Calculated properties

Crystal  Space group  Theory  E_form [eV/atom]  experimental value
Ba3Tl2O6  I4/mmm  r²SCAN  -1.9  -
Ni4CaP3  P4/mmm  r²SCAN+rVV10  -0.8  -
Er3O2F5  Pnma  r²SCAN+rVV10  -4.5  -
α-Fe2O3  R-3c  r²SCAN  -1.7  formation enthalpy = -822 kJ/mol, or -1.7 eV/atom (hematite)
In2Ag3  P-3m1  r²SCAN  0.0  -
MgCaF4  P2_1/c  r²SCAN  -4.0  -
Zn7Mg40GeN32  Imm2  r²SCAN  -0.7  -
Ir2Rh  Immm  r²SCAN  0.0  -